Computed values

Task: estimate the r2SCAN result for Ti₃Re₃Si₂B [Pm].
Answer: density 10.51 g/cc, ΔE vs. competing phases 53 meV/atom, cohesive energy 6.53 eV atom⁻¹ and electronic density of states at the Fermi level N(EF) 0.44 per eV per atom

Q: What does r2SCAN give for BaZnO₂ (barium zinc oxide) [I4̄2d]?
A: The density is 6.19 g/cc, the ΔE vs. competing phases is 92 meV/atom and the cohesive energy is 4.47 eV atom⁻¹.